| Formula | Case | Functional | Remark | W 4f7/2 BE (vs. E_F, one-point calibration to experiment) [eV] | W 4f7/2 core-level shift with respect to the substrate line [eV] |
|---|---|---|---|---|---|
| bare W(110) | surface W atom (bonded to 10 W, and to O of the adsorbate; level with the adsorbate-free surface's top heavy atom; one of 2 alike) beside reacted CO2 (split into CO (on W) and O (on W)), coverage 0.88 per nm² | RPBE ΔSCF on r2SCAN+rVV10 geometries | its lab check passed, but had no case like this; other products may be lower | 31.30 | -0.09 |